LuAgS2 in I4_1md, #109; mBEEF; hole eff. mass (directional harmonic avg.): 0.597 m_0